Simulation summary

amorphous SiO2 film surface with an areal OH density of 4.1/nm², reaction O-H* + MoOCl4 → O-MoCl4(OH)*, 1.45 nm² slab cell, gas phase at 10 Pa by transition-state theory on HSE06-D3(BJ)//r2SCAN+rVV10 (remark: r2SCAN+rVV10 missed its lab check on sticking probabilities; one patch of a glass that a learned potential made; the slab has a lower form; with estimated vibrations) => log10 of the rate constant from the adsorbed state in s⁻¹ at 250 °C 4.5
amorphous Al2O3 with no terminating surface groups, reaction O-[C4H12NSi]* + HfCl4 → O-HfCl3* + [C4H12NSi]Cl* at a full inhibitor layer of (dimethylamino)trimethylsilane (bound by SiMe3(NMe2) → SiC4H12N* + CH3*; 0.9 per nm²), 1.11 nm² slab cell, gas phase at 10 Pa by transition-state theory on HSE06-D3(BJ)//r2SCAN+rVV10 (remark: not checked against measurements; from a constrained structure, not a true saddle; one patch of a glass that a learned potential made; with estimated vibrations) => log10 of the rate constant from the adsorbed state in s⁻¹ at 250 °C -11.6
amorphous HfO2 film surface with an areal OH density of 6.7/nm², reaction [C6H13S]* + HfCl4 → Cl* + [C6H13S]HfCl3 at a full inhibitor layer of hexanethiol (bound by HexSH + OH* → C6H13S* + H2O; 4.2 per nm²), less one molecule per cell,, 1.19 nm² slab cell, gas phase at 10 Pa by transition-state theory on ωB97M-V//r2SCAN+rVV10 (remark: not checked against measurements; a lower path may exist; from a constrained structure, not a true saddle; one patch of a glass that a learned potential made; the products lie above the transition state; the top may be a constrained point on the way into the layer; with estimated vibrations) => log10 of the rate constant from the adsorbed state in s⁻¹ at 250 °C -2.0
Ru(0001) (clean surface), reaction Hf(OtBu)4 → Hf(OtBu)3* + OtBu* (Hf(OtBu)4 = tetrakis(tert-butoxo)hafnium) at a full inhibitor layer of (dimethylamino)trimethylsilane (bound by SiMe3(NMe2) → SiC5H14N* + ½ H2; 1.9 per nm²), less one molecule per cell,, 1.57 nm² slab cell, gas phase at 10 Pa by transition-state theory on optB88-vdW//r2SCAN+rVV10 (remark: not checked against measurements; an unconfirmed saddle; with estimated vibrations) => log10 of the rate constant from the adsorbed state in s⁻¹ at 250 °C -2.7
amorphous Si3N4 with 4.3 NH2 and 4.3 NH per nm², reaction RuCpEt(CO)2 → Ru(C5H5)Et(CO)* + CO (RuCpEt(CO)2 = dicarbonyl(cyclopentadienyl)(ethyl)ruthenium), 1.16 nm² cell, gas at 10 Pa by transition-state theory on ωB97M-V//r2SCAN+rVV10 (remark: r2SCAN+rVV10 missed its lab check on sticking probabilities; an approximate top, which may be no true saddle; its edge-sharing tetrahedra may be unusually reactive; one patch of a glass that a learned potential made; the slab has a lower form; with estimated vibrations) => log10 of the rate constant from the adsorbed state in s⁻¹ at 250 °C -6.0
W(110) (clean surface), reaction Hf(MeCp)2Me(OMe) → Hf(MeCp)2(OMe)* + Me* (Hf(MeCp)2Me(OMe) = methoxo(methyl)bis(methylcyclopentadienyl)hafnium), 1.13 nm² slab cell, gas phase at 10 Pa by transition-state theory on rev-vdW-DF2//r2SCAN+rVV10 (remark: this method missed its lab check on sticking probabilities; a lower path may exist; crowded by its periodic images; the adsorbed molecule has a nearly broken bond; the saddle may be that of another motion) => log10 of the rate constant from the adsorbed state in s⁻¹ at 250 °C 12.3